Relaxed structures from a DFT study of the etch step (*Si)2(*SiI)SiI + HCl(g) → (*Si)2SiICl + *SiHI (HCl breaking the Si-Si dimer bond) on Si(100)-(2×1), with one I on each dimer atom

They can include metastable forms, forms that only their symmetry keeps from distorting, and reference structures, such as a clean host or a free molecule. Many lattices were held, and may come from another functional. Learned potentials proposed many of the starting structures, and made any amorphous part.

A slab (1 Cl, 17 H, 8 I and 56 Si atoms), relaxed in r2SCAN+rVV10 with the first 32 atoms held:
82
Lattice="10.8715 0 0 0 10.8715 0 0 0 27.5" pbc="T T F"
H 0.806 0.806 6.005
H 6.239 0.804 6
H 1.912 1.912 6.005
H 7.35 1.914 6
H 3.524 3.524 6.005
H 8.957 3.522 6
H 4.63 4.63 6.005
H 10.068 4.632 6
H 0.804 6.239 6
H 6.242 6.242 6.005
H 7.348 7.348 6.005
H 1.914 7.35 6
H 3.522 8.957 6
H 8.959 8.959 6.005
H 4.632 10.068 6
H 10.066 10.066 6.005
Si 0 0 6.928
Si 5.436 0 6.928
Si 2.718 2.718 6.928
Si 8.154 2.718 6.928
Si 0 5.436 6.928
Si 5.436 5.436 6.928
Si 2.718 8.154 6.928
Si 8.154 8.154 6.928
Si 4.077 1.359 8.287
Si 9.513 1.359 8.287
Si 1.359 4.077 8.287
Si 6.795 4.077 8.287
Si 4.077 6.795 8.287
Si 9.513 6.795 8.287
Si 1.359 9.513 8.287
Si 6.795 9.513 8.287
Si 8.132 0.021 9.632
Si 8.176 5.414 9.632
Si 2.695 5.458 9.631
Si 2.739 10.85 9.632
Si 5.46 2.694 9.651
Si 10.848 2.741 9.652
Si 0.023 8.131 9.651
Si 5.412 8.177 9.651
Si 1.365 1.349 10.916
Si 4.067 4.084 10.914
Si 6.804 6.787 10.916
Si 9.504 9.521 10.916
Si 6.808 1.347 11.078
Si 9.5 4.089 11.079
Si 1.372 6.783 11.078
Si 4.064 9.524 11.079
Si 10.869 -0.001 12.236
Si 2.717 2.716 12.232
Si 5.435 5.434 12.231
Si 8.153 8.155 12.234
Si 5.436 -0.001 12.475
Si 8.154 2.718 12.478
Si 0 5.437 12.477
Si 2.717 8.153 12.478
Si 9.609 1.318 13.722
Si 4.035 1.454 13.716
Si 1.398 3.976 13.716
Si 6.697 4.119 13.716
Si 4.177 6.754 13.716
Si 9.472 6.894 13.718
Si 6.835 9.417 13.719
Si 1.261 9.553 13.719
Si 3.17 4.981 14.84
Si 7.706 5.885 14.848
Si 2.272 0.446 14.851
Si 8.598 10.425 14.856
Si 0.571 2.145 14.993
Si 4.869 3.284 14.987
Si 6.007 7.585 14.99
Si 10.3 8.726 14.991
I 7.69 0.446 16.944
I 8.612 4.972 16.929
I 2.226 5.894 16.914
I 3.182 10.413 16.934
I 0.37 2.337 17.435
I 5.072 3.094 17.433
I 5.797 7.766 17.434
I 10.501 8.527 17.434
H 3.88 5.576 19.169
Cl 4.131 5.698 20.426

A slab (1 Cl, 17 H, 8 I and 56 Si atoms), relaxed in r2SCAN+rVV10 with the first 32 atoms held:
82
Lattice="10.8715 0 0 0 10.8715 0 0 0 27.5" pbc="T T F"
H 0.806 0.806 6.005
H 6.239 0.804 6
H 1.912 1.912 6.005
H 7.35 1.914 6
H 3.524 3.524 6.005
H 8.957 3.522 6
H 4.63 4.63 6.005
H 10.068 4.632 6
H 0.804 6.239 6
H 6.242 6.242 6.005
H 7.348 7.348 6.005
H 1.914 7.35 6
H 3.522 8.957 6
H 8.959 8.959 6.005
H 4.632 10.068 6
H 10.066 10.066 6.005
Si 0 0 6.928
Si 5.436 0 6.928
Si 2.718 2.718 6.928
Si 8.154 2.718 6.928
Si 0 5.436 6.928
Si 5.436 5.436 6.928
Si 2.718 8.154 6.928
Si 8.154 8.154 6.928
Si 4.077 1.359 8.287
Si 9.513 1.359 8.287
Si 1.359 4.077 8.287
Si 6.795 4.077 8.287
Si 4.077 6.795 8.287
Si 9.513 6.795 8.287
Si 1.359 9.513 8.287
Si 6.795 9.513 8.287
Si 8.13 0.02 9.63
Si 5.454 2.708 9.65
Si 8.166 5.423 9.64
Si 0.029 8.122 9.643
Si 5.416 8.154 9.65
Si 2.737 10.862 9.612
Si 10.853 2.751 9.655
Si 2.698 5.452 9.652
Si 1.394 1.371 10.912
Si 9.498 9.497 10.897
Si 4.074 4.081 10.953
Si 6.769 6.75 10.959
Si 4.041 9.508 11.023
Si 6.809 1.369 11.061
Si 9.528 4.132 11.078
Si 1.356 6.777 11.092
Si 0.01 0 12.166
Si 8.169 8.108 12.224
Si 2.748 2.706 12.285
Si 5.393 5.418 12.346
Si 8.172 2.766 12.436
Si 5.428 10.83 12.377
Si 2.686 8.187 12.454
Si 0.017 5.448 12.551
Si 9.66 1.373 13.596
Si 6.839 9.429 13.606
Si 4.042 1.31 13.686
Si 1.198 9.563 13.7
Si 1.477 3.991 13.795
Si 6.759 4.107 13.784
Si 4.123 6.848 13.765
Si 9.448 6.907 13.81
Si 8.576 10.527 14.664
H 4.022 3.975 14.803
Si 2.225 0.409 14.86
Si 0.574 2.156 14.973
Si 5.108 2.911 15.007
Si 7.64 5.931 14.961
Si 5.995 7.709 14.975
Si 10.195 8.83 15.005
Si 2.849 5.428 15.123
I 0.837 6.246 16.314
I 7.665 0.954 16.53
Cl 4.009 5.615 16.861
I 2.762 10.145 16.956
I 8.098 5.132 17.235
I 5.987 8.414 17.329
I 0.298 2.492 17.39
I 4.714 2.492 17.411
I 10.009 8.982 17.497

A slab (1 Cl, 17 H, 8 I and 56 Si atoms), relaxed in r2SCAN+rVV10 with the first 32 atoms held:
82
Lattice="10.8715 0 0 0 10.8715 0 0 0 27.5" pbc="T T F"
H 0.806 0.806 6.005
H 6.239 0.804 6
H 1.912 1.912 6.005
H 7.35 1.914 6
H 3.524 3.524 6.005
H 8.957 3.522 6
H 4.63 4.63 6.005
H 10.068 4.632 6
H 0.804 6.239 6
H 6.242 6.242 6.005
H 7.348 7.348 6.005
H 1.914 7.35 6
H 3.522 8.957 6
H 8.959 8.959 6.005
H 4.632 10.068 6
H 10.066 10.066 6.005
Si 0 0 6.928
Si 5.436 0 6.928
Si 2.718 2.718 6.928
Si 8.154 2.718 6.928
Si 0 5.436 6.928
Si 5.436 5.436 6.928
Si 2.718 8.154 6.928
Si 8.154 8.154 6.928
Si 4.077 1.359 8.287
Si 9.513 1.359 8.287
Si 1.359 4.077 8.287
Si 6.795 4.077 8.287
Si 4.077 6.795 8.287
Si 9.513 6.795 8.287
Si 1.359 9.513 8.287
Si 6.795 9.513 8.287
Si 8.131 0.022 9.632
Si 8.176 5.414 9.631
Si 2.696 5.458 9.632
Si 2.74 10.849 9.632
Si 5.459 2.695 9.651
Si 10.848 2.741 9.651
Si 0.024 8.13 9.651
Si 5.412 8.178 9.651
Si 1.368 1.351 10.914
Si 4.069 4.086 10.915
Si 6.804 6.786 10.914
Si 9.505 9.521 10.915
Si 6.806 1.348 11.078
Si 9.5 4.089 11.078
Si 1.372 6.784 11.078
Si 4.064 9.525 11.079
Si 0.001 0 12.232
Si 2.718 2.719 12.232
Si 5.437 5.436 12.232
Si 8.155 8.153 12.232
Si 5.436 0 12.476
Si 8.153 2.718 12.476
Si 0 5.437 12.474
Si 2.719 8.154 12.478
Si 9.608 1.316 13.713
Si 4.039 1.46 13.716
Si 1.4 3.982 13.715
Si 6.698 4.119 13.717
Si 4.176 6.753 13.717
Si 9.474 6.893 13.717
Si 6.835 9.414 13.715
Si 1.26 9.553 13.718
Si 2.266 0.456 14.842
Si 3.165 4.989 14.85
Si 7.709 5.883 14.849
Si 8.599 10.425 14.849
Si 0.564 2.153 14.984
Si 4.867 3.291 14.99
Si 6.008 7.583 14.988
Si 10.299 8.725 14.99
I 7.689 0.466 16.927
I 8.611 4.983 16.936
I 2.258 5.894 16.933
I 3.176 10.407 16.931
I 0.367 2.351 17.427
I 5.057 3.095 17.433
I 5.811 7.782 17.431
I 10.498 8.535 17.434
H 2.801 1.265 19.166
Cl 2.871 1.645 20.396

A slab (1 Cl, 17 H, 8 I and 56 Si atoms), relaxed in r2SCAN+rVV10 with the first 32 atoms held:
82
Lattice="10.8715 0 0 0 10.8715 0 0 0 27.5" pbc="T T F"
H 0.806 0.806 6.005
H 6.239 0.804 6
H 1.912 1.912 6.005
H 7.35 1.914 6
H 3.524 3.524 6.005
H 8.957 3.522 6
H 4.63 4.63 6.005
H 10.068 4.632 6
H 0.804 6.239 6
H 6.242 6.242 6.005
H 7.348 7.348 6.005
H 1.914 7.35 6
H 3.522 8.957 6
H 8.959 8.959 6.005
H 4.632 10.068 6
H 10.066 10.066 6.005
Si 0 0 6.928
Si 5.436 0 6.928
Si 2.718 2.718 6.928
Si 8.154 2.718 6.928
Si 0 5.436 6.928
Si 5.436 5.436 6.928
Si 2.718 8.154 6.928
Si 8.154 8.154 6.928
Si 4.077 1.359 8.287
Si 9.513 1.359 8.287
Si 1.359 4.077 8.287
Si 6.795 4.077 8.287
Si 4.077 6.795 8.287
Si 9.513 6.795 8.287
Si 1.359 9.513 8.287
Si 6.795 9.513 8.287
Si 8.131 0.022 9.632
Si 5.46 2.694 9.65
Si 8.177 5.413 9.631
Si 2.696 5.458 9.632
Si 2.74 10.849 9.631
Si 10.848 2.741 9.651
Si 0.023 8.13 9.65
Si 5.412 8.177 9.651
Si 1.367 1.349 10.914
Si 4.069 4.085 10.914
Si 6.805 6.786 10.914
Si 9.504 9.52 10.914
Si 6.807 1.348 11.078
Si 9.5 4.088 11.078
Si 1.371 6.783 11.078
Si 4.064 9.524 11.078
Si -0.001 -0.001 12.232
Si 2.718 2.717 12.229
Si 5.438 5.435 12.231
Si 8.154 8.153 12.233
Si 5.436 -0.001 12.474
Si 8.154 2.717 12.477
Si -0.001 5.437 12.475
Si 2.716 8.154 12.477
Si 9.611 1.318 13.716
Si 4.034 1.453 13.713
Si 1.399 3.978 13.712
Si 6.699 4.118 13.717
Si 4.179 6.756 13.713
Si 9.471 6.891 13.718
Si 6.837 9.416 13.715
Si 1.259 9.553 13.718
Si 2.27 0.446 14.85
Si 3.172 4.984 14.836
Si 8.6 10.426 14.85
Si 7.706 5.883 14.853
Si 0.571 2.148 14.987
Si 4.867 3.282 14.984
Si 6.008 7.586 14.987
Si 10.298 8.724 14.989
I 7.693 0.457 16.934
I 8.599 4.981 16.942
I 2.237 5.901 16.915
I 3.171 10.415 16.936
I 0.37 2.351 17.427
I 5.06 3.089 17.429
I 5.799 7.777 17.429
I 10.495 8.529 17.432
H 3.941 5.547 19.136
Cl 4.277 5.637 20.377

A slab (1 Cl, 17 H, 8 I and 56 Si atoms), relaxed in r2SCAN+rVV10 with the first 32 atoms held:
82
Lattice="10.8715 0 0 0 10.8715 0 0 0 27.5" pbc="T T F"
H 0.806 0.806 6.005
H 6.239 0.804 6
H 1.912 1.912 6.005
H 7.35 1.914 6
H 3.524 3.524 6.005
H 8.957 3.522 6
H 4.63 4.63 6.005
H 10.068 4.632 6
H 0.804 6.239 6
H 6.242 6.242 6.005
H 7.348 7.348 6.005
H 1.914 7.35 6
H 3.522 8.957 6
H 8.959 8.959 6.005
H 4.632 10.068 6
H 10.066 10.066 6.005
Si 0 0 6.928
Si 5.436 0 6.928
Si 2.718 2.718 6.928
Si 8.154 2.718 6.928
Si 0 5.436 6.928
Si 5.436 5.436 6.928
Si 2.718 8.154 6.928
Si 8.154 8.154 6.928
Si 4.077 1.359 8.287
Si 9.513 1.359 8.287
Si 1.359 4.077 8.287
Si 6.795 4.077 8.287
Si 4.077 6.795 8.287
Si 9.513 6.795 8.287
Si 1.359 9.513 8.287
Si 6.795 9.513 8.287
Si 8.129 0.021 9.631
Si 5.455 2.707 9.649
Si 8.167 5.423 9.64
Si 0.028 8.123 9.642
Si 5.415 8.153 9.649
Si 2.737 10.862 9.612
Si 10.855 2.749 9.656
Si 2.697 5.452 9.653
Si 1.396 1.37 10.915
Si 9.501 9.5 10.897
Si 4.076 4.079 10.952
Si 6.77 6.75 10.957
Si 4.04 9.507 11.023
Si 6.808 1.372 11.064
Si 9.529 4.131 11.077
Si 1.354 6.78 11.092
Si 8.168 8.111 12.22
Si 0.014 10.87 12.171
Si 2.751 2.705 12.287
Si 5.399 5.412 12.342
Si 8.174 2.768 12.438
Si 5.425 10.829 12.377
Si 0.014 5.453 12.549
Si 2.682 8.188 12.457
Si 9.657 1.371 13.596
Si 6.838 9.432 13.604
Si 4.041 1.305 13.692
Si 1.195 9.562 13.714
Si 1.478 3.997 13.788
Si 6.762 4.108 13.789
Si 4.126 6.842 13.752
Si 9.44 6.909 13.807
Si 8.575 10.528 14.67
H 4.023 3.963 14.808
Si 2.216 0.415 14.872
Si 0.57 2.17 14.966
Si 5.114 2.905 15.006
Si 7.633 5.94 14.964
Si 5.985 7.716 14.968
Si 10.186 8.824 15.014
Si 2.863 5.423 15.117
I 0.888 6.336 16.299
I 7.722 0.967 16.554
Cl 4.022 5.595 16.857
I 2.67 10.205 17.015
I 8.086 5.167 17.247
I 5.927 8.459 17.305
I 4.742 2.475 17.408
I 0.314 2.571 17.375
I 9.946 8.935 17.511

A slab (1 Cl, 17 H, 8 I and 56 Si atoms), relaxed in r2SCAN+rVV10 with the first 32 atoms held:
82
Lattice="10.8715 0 0 0 10.8715 0 0 0 27.5" pbc="T T F"
H 0.806 0.806 6.006
H 6.239 0.804 6
H 1.912 1.912 6.006
H 7.35 1.914 6
H 3.524 3.524 6.006
H 8.957 3.522 6
H 4.63 4.63 6.006
H 10.068 4.632 6
H 0.804 6.239 6
H 6.242 6.242 6.006
H 7.348 7.348 6.006
H 1.914 7.35 6
H 3.522 8.957 6
H 8.959 8.959 6.006
H 4.632 10.068 6
H 10.066 10.066 6.006
Si 0 0 6.928
Si 5.436 0 6.928
Si 2.718 2.718 6.928
Si 8.154 2.718 6.928
Si 0 5.436 6.928
Si 5.436 5.436 6.928
Si 2.718 8.154 6.928
Si 8.154 8.154 6.928
Si 4.077 1.359 8.287
Si 9.513 1.359 8.287
Si 1.359 4.077 8.287
Si 6.795 4.077 8.287
Si 4.077 6.795 8.287
Si 9.513 6.795 8.287
Si 1.359 9.513 8.287
Si 6.795 9.513 8.287
Si 8.133 0.024 9.632
Si 0.001 2.738 9.65
Si 8.164 5.417 9.612
Si 0.031 8.125 9.643
Si 2.731 10.859 9.641
Si 5.447 2.699 9.651
Si 2.702 5.456 9.654
Si 5.404 8.172 9.656
Si 6.784 6.758 10.913
Si 9.527 9.526 10.897
Si 1.405 1.385 10.959
Si 4.075 4.079 10.955
Si 9.519 4.114 11.023
Si 6.784 1.346 11.064
Si 1.376 6.8 11.093
Si 4.023 9.496 11.078
Si 8.157 8.139 12.168
Si 0.045 10.857 12.222
Si 2.741 2.756 12.346
Si 5.449 5.406 12.287
Si 8.196 2.729 12.379
Si 5.387 10.852 12.437
Si 10.84 5.469 12.456
Si 2.703 8.139 12.552
Si 9.596 1.315 13.605
Si 6.784 9.364 13.593
Si 6.846 4.112 13.691
Si 9.465 6.957 13.708
Si 4.048 1.392 13.791
Si 1.31 4.029 13.76
Si 4.159 6.677 13.793
Si 1.246 9.583 13.811
Si 8.497 10.45 14.666
H 4.184 4.13 14.806
Si 7.743 5.933 14.867
Si 2.216 0.519 14.967
Si 0.439 2.165 14.973
Si 5.246 3.043 15.009
Si 5.991 7.582 14.97
Si 10.198 8.836 15.009
Si 2.728 5.297 15.123
I 1.864 7.285 16.319
I 7.179 0.461 16.533
Cl 2.547 4.126 16.855
I 8.854 5.452 16.99
I 2.998 0.069 17.249
I 10.572 2.198 17.314
I 5.675 3.433 17.41
I 5.623 7.854 17.383
I 10.071 9.057 17.503
